Calculated properties

2H-SiC [P63mc]
functional: GGA-PBE
lowest optical phonon frequency at Γ (imaginary shown as negative): 257.2 cm-1
average electronic part of the relative permittivity: 7.078
experiment: electronic permittivity = 6.84 (2H, along c)

HfTiO4 [P-4m2], on the lattice of HfZrO4
functional: GGA-PBEsol
lowest optical phonon frequency at Γ (imaginary shown as negative): -164.9 cm-1
average electronic part of the relative permittivity: 6.853
directionally averaged long-wavelength refractive index: 2.618
Δn (n_e − n_o): -0.375
experiment: HfTiO4 (orthorhombic, Pbcn): refractive index = 2.2 (film, at 550 nm, annealed, XPS Hf:Ti 0.38:0.62)

NbMoN2 [P-3m1]
functional: MACE-MPA-0 (machine-learned potential)
lowest optical phonon frequency at Γ (imaginary shown as negative): -86.83 cm-1

PtAgCuTa [Pmmm]
functional: EAM (force field)
lowest optical phonon frequency at Γ (imaginary shown as negative): 28.96 cm-1

MgPbZnS3 [Imm2]
functional: MACE-MPA-0+D3(BJ) (machine-learned potential)
lowest optical phonon frequency at Γ (imaginary shown as negative): -123.5 cm-1

3R-WS2, +3.6% shear strain between [1-100] and [0001]
functional: GFN1-xTB (tight binding)
lowest optical phonon frequency at Γ (imaginary shown as negative): 309.0 cm-1

PrMn2Ge2C [P4/mmm]
functional: MACE-MPA-0 (machine-learned potential)
lowest optical phonon frequency at Γ (imaginary shown as negative): 47.85 cm-1

Ga3Li [Pm-3m]
functional: GGA-PBE
lowest optical phonon frequency at Γ (imaginary shown as negative): 90.24 cm-1